Computed values

HSE06 predicts that selenium substituting for carbon (SeC) in 4H-SiC (lowest formation energy configuration for each q) (remark: not checked against measurements) has a thermodynamic transition level ε(+1/0) relative to the valence band maximum at a hydrostatic volumetric strain of -1.5% of 2.721 eV, a thermodynamic transition level ε(+1/0) relative to the valence band maximum at a hydrostatic volumetric strain of +1.5% of 2.684 eV, a Fermi level above EV at which the stable charge state changes between +1 and 0, with -2% biaxial strain in the (001) plane of 2.679 eV, a Fermi level above EV at which the stable charge state changes between +1 and 0, with +2% biaxial strain in the (001) plane of 2.524 eV, an ε(+1/0) − E_VBM for the lowest-energy orientation under [100] uniaxial stress at -1% strain of 2.630 eV and an ε(+1/0) − E_VBM for the lowest-energy orientation under [100] uniaxial stress at +1% strain of 2.640 eV.